Simulation summary

| Formula | Symmetry | Case | Theory | Remark | Result |
|---|---|---|---|---|---|
| Mn2Sc2CSi2 | I4/mmm | (100) surface plane, 3.8 Å thin film | GGA-PBEsol | - | density of states within about 0.2 eV of the Fermi level 0.611 states/eV per atom; largest spin moment on one atom 2.427 μB |
| NiPtW | I4mm | (100) surface plane, 5.4 Å thin film | r²SCAN | - | density of states within about 0.2 eV of the Fermi level 1.030 states/eV per atom |
| Mo6Ta2Ti | P-31m | (11-20) surface plane, 7.7 Å thin film | GGA-PBEsol | - | density of states within about 0.2 eV of the Fermi level 0.909 states/eV per atom |
| ScTi2Ga4 | I4/mmm | (101) surface, 16.6 Å film | r²SCAN | - | density of states within about 0.2 eV of the Fermi level 0.822 states/eV per atom |
| InPtY2 | P4/mmm | (110) surface plane, 7.5 Å thin film | rMS-RPBEl | doubtful | density of states within about 0.2 eV of the Fermi level 0.931 states/eV per atom |
| TiHf2Ge2 | P4/mbm | (100) surface plane, 10.3 Å thin film | GGA-PBEsol | - | density of states within about 0.2 eV of the Fermi level 1.064 states/eV per atom |
| Sc3Te4 | C2/m | (110) surface plane, 7.8 Å thin film | HSE | - | density of states within about 0.2 eV of the Fermi level 0.338 states/eV per atom |
| GaNiYb | Pnma | (001) surface plane, 7.3 Å thin film | HSE | doubtful | density of states within about 0.2 eV of the Fermi level 0.486 states/eV per atom |
| Ga2CuTe4 | I-42m | (101) surface plane, 10.3 Å thin film | r2SCAN+D4+SOC | - | density of states within about 0.2 eV of the Fermi level 0.584 states/eV per atom |
| FeMnBaAs2 | I-4m2 | (100) surface plane, 3.9 Å thin film | HSE | - | density of states within about 0.2 eV of the Fermi level 0.130 states/eV per atom; spin polarisation near the Fermi level 100 %; largest spin moment on one atom 4.158 μB |
| AlCoMn2 | P4mm | - | HSE | - | density of states within about 0.2 eV of the Fermi level 0.436 states/eV per atom; spin polarisation near the Fermi level -39.07 %; largest spin moment on one atom 3.872 μB |
| Au4HfSc | - | (010) thin film, t_film ≈ 9 Å, surface ∥ parent {100}_tet, Hg replacing the outermost Au | WC | - | density of states within about 0.2 eV of the Fermi level 0.602 states/eV per atom |
| SnAuNiSb | P3m1 | - | HISS+SOC | - | density of states within about 0.2 eV of the Fermi level 0.319 states/eV per atom; mean Fermi velocity 9.224 10⁵ m/s |
| ScSbTe | Pnma | (010) surface plane, 4.0 Å thin film | r²SCAN | - | density of states within about 0.2 eV of the Fermi level 0.970 states/eV per atom |
| Al2MgB6 | - | (10-10) thin film, approximately 14 Å in thickness, {11-20}-oriented in the parent hexagonal frame, tin in place of the outermost aluminum | DFT-LDA | - | density of states within about 0.2 eV of the Fermi level 0.169 states/eV per atom |
| Au5SrBa4 | P4/mmm | - | r²SCAN | - | density of states within about 0.2 eV of the Fermi level 0.743 states/eV per atom |
| RuSrSi3 | I4mm | (100) surface plane, 4.2 Å thin film | HSEsol | - | density of states within about 0.2 eV of the Fermi level 0.535 states/eV per atom |
| BaZn2Al | R3m | - | HSE | - | density of states within about 0.2 eV of the Fermi level 0.507 states/eV per atom; mean Fermi velocity 5.672 10⁵ m/s |
| GaSb | R-3m | (10-11) surface plane, 11.1 Å thin film | HSE | - | density of states within about 0.2 eV of the Fermi level 0.330 states/eV per atom |
| AuCa6Sb2 | - | (10-10) thin film, film thickness ~14 Å, plane indexed on the ordered lattice, Ba replacing the outermost Ca atoms | GGA-PBEsol | - | density of states within about 0.2 eV of the Fermi level 0.529 states/eV per atom |
| Zr4PdAu | P4/mmm | (110) surface, 9.3 Å film | vdW-DF3-opt2 | - | density of states within about 0.2 eV of the Fermi level 1.261 states/eV per atom |
| Pd5Rh | P4/mmm | (110) surface plane, 3.9 Å thin film | TASK | doubtful | density of states within about 0.2 eV of the Fermi level 1.840 states/eV per atom |
| AuRh4Ti3 | R-3m | - | GGA-PBEsol | - | density of states within about 0.2 eV of the Fermi level 0.741 states/eV per atom; elastic constant C11 311.0 GPa; elastic constant C12 194.8 GPa; elastic constant C13 157.1 GPa; elastic constant C33 308.1 GPa; elastic constant C44 26.00 GPa |
| InCaF6 | Fm-3m | - | DFT-LDA | - | density of states within about 0.2 eV of the Fermi level 1.604 states/eV per atom |